Calculated properties

HfO7RuSr3 in #107
functional: DFT (PBE)
volume: 14.2 Å³/atom

MnCo4Ni3 in P-4m2, +1% uniaxial strain along [001]
functional: DFT (PBEsol)
volume: 10.6 Å³/atom